First-principles data

Task: estimate the PBEsol result for ReB2-type MnB2 [P63/mmc].
Answer: density 5.62 g/cm³ and states at Fermi level 0.31 per eV per atom
In experiments on MnB2 (hexagonal, P6/mmm), the density is 5.3 g/cm³ (298 K).

Task: estimate the r2SCAN result for Cs4NaNi3O8 [Amm2].
Answer: magnetic moment 0.00 μB/atom